First-principles data

Formula; System; Method; Minimum adsorbate–surface O–Si distance [Å]
O* on Si-precovered, Ni/Si-terminated NiSi(111) (13.0 Si*/nm²); surface cell area 1.16 nm²; rev-vdW-DF2; 1.69